Calculations on BaLaCuS3 [Pnma] with r2SCAN yield a mean on site force constant (Ba) of 80 N/m, a mean on site force constant (La) of 106 N/m, a mean on site force constant (Cu) of 55 N/m and a mean on site force constant (S) of 94 N/m.